| crystal | symmetry | theory | remark | bulk modulus [GPa] |
|---|---|---|---|---|
| tetragonal SnZnMn | P4/nmm | PBEsol | not the ground state | 97 |
| rhombohedral ZnCd6Se7 | R3m | PET-OMat-S (machine-learned potential) | - | 45 |
| monoclinic BiY3S4Se2 | Pm | PET-OMAD-S+D3(BJ) (machine-learned potential) | - | 45 |
| orthorhombic Al5PtMoTi | Pmm2 | PET-OMat-S (machine-learned potential) | - | 133 |
| rhombohedral FeLiF6 | R-3 | LDA | - | 43 |
| monoclinic MgCu2SiSe2Te2 | C2 | PBEsol | - | 60 |
| CaV2Ga4 | I4/mmm | PET-OMAD-S (machine-learned potential) | - | 105 |
| tetragonal InCaSr2N | P4/mmm | PBEsol | - | 44 |